Computed values

Calculations on TiFe2Co2Au [Imm2] (+1% biaxial strain in the (001) plane) with EAM (force field) (remark: without LO-TO splitting) yield a highest phonon wavenumber at q = 0 (without LO–TO splitting) of 411 cm^-1.

Calculations on LiAgIn2S4 [I-4, tetragonal] (in the LiAgGa2S4 lattice) with r2SCAN yield a calculated band gap of 2.06 eV.

With r2SCAN, we obtain for LaBrI2 [P21/m, monoclinic] a cell length a of 8.326 angstrom, a lattice parameter b of 4.622 angstrom, a lattice parameter c of 8.613 angstrom, a ρ of 5.250 g/cm3, an average nearest-neighbor distance of 3.207 angstrom and an angle β between the conventional lattice vectors a and c of 115.6 °.

With r2SCAN, we obtain for ordered Ba2Zn0.5Cd0.5 [Cmmm, orthorhombic] a cell length a of 5.974 angstrom, a lattice parameter b of 15.39 angstrom, a lattice parameter c of 5.974 angstrom, a ρ of 4.397 g/cm3, an average nearest-neighbor distance of 3.569 angstrom and an average distance d_avg from Ba to the 9 nearest atoms of 3.899 angstrom.